First-principles data

## gas-phase reaction RuCp(SiH3)(CO)2 → RuCp(SiH3)(CO) + CO
r2SCAN-D4//PBE0-D3(BJ) results
remark: this method missed its lab check
reaction enthalpy for bond cleavage at 298 K: 212.1 kJ mol⁻¹

## amorphous InGaZnO4 (cooled at 270 K/ps), Ga atom (bonded to 4 O; 3.81 Å from the defect) at interstitial H (charge +1; as a hydroxyl; nearest metals Zn at 2.3 Å, Zn at 2.4 Å, Ga at 2.5 Å, Ga at 2.8 Å and In at 3.2 Å)
HSE06 on r2SCAN geometries results
remark: such values missed their lab check; a learned potential made the glass
⁷¹Ga quadrupolar coupling constant C_Q: -9.2 MHz

## (OH + H)/Si(100)-(2×1) with one pair on every dimer and all pairs oriented alike along the row, band of the O-H stretch of OH bonded to Hf and Si (one mode per cell) at the reacting site after the step O-H* + HfCl4 → O-HfCl3* + HCl, cell covering 1.2 square nanometres
r2SCAN+rVV10 results
remark: the product may have lower forms
average length of the stretching bonds: 0.969 Å
Cartesian spring constant between the bonded atoms along the internuclear axis: 46.3 eV/Å²

## low-k organosilicate glass (SiCOH) with a 2:3 CH3:Si ratio (Si₂₇C₁₈O₄₅H₅₄ supercell), one Cl2 molecule, saddle point at a single cell's diffusion bottleneck, whose center is 1.57 Å from the closest atom of the guest-free glass, closest contact d(Cl–H) = 2.40 Å
r2SCAN+rVV10 results
remark: the glass is a bond-switching model; for the intact gas, which may also react with the glass
QTAIM charge of the molecule: -0.03 e
length of the intramolecular bond (r_intra): 1.985 Å
max. glass-atom displacement: 1.81 Å
E_strain (glass): 0.48 eV